Computed values

DFT-PBEsol predicts that Cd_Al in NbNiAl2 (space group P4/mmm) (1/16 substitution) has a substitution energy of 1.33 eV.

DFT-PBEsol gives S_Sb (7-fold site) in Ba5Sb4 (space group P2_1/c) (1/16 substitution) a substitution energy of -1.70 eV.

DFT-r2SCAN predicts that Be_Ge (10-fold site) in Nb5Ge3 (space group Fmmm) (1/12 substitution) has a substitution energy of 1.34 eV.

DFT-r2SCAN predicts that Cd_Mg (next to 4 In and 8 Mg) in Mg6InAl (space group P4/mmm) (1/24 substitution) has a substitution energy of 0.02 eV.